DFT results

orthorhombic CoO8SbSr4 (space group #65) | r2SCAN+U | 2p-projected electron count per O site in the occupied bands 5.2 | oxygen 2p band centre (filled states only, valence band top at zero) -2.13 eV
orthorhombic C6N9Pr (space group #63) | r2SCAN meta-GGA | 5d-projected electron count per Pr site in the occupied bands 1.2 | praseodymium 5d band centre (filled states only, valence band top at zero) -4.07 eV | 2p-projected electron count per C site in the occupied bands 2.1 | carbon 2p band centre (filled states only, valence band top at zero) -4.51 eV | 2p-projected electron count per N site in the occupied bands 3.7 | nitrogen 2p band centre (filled states only, valence band top at zero) -3.36 eV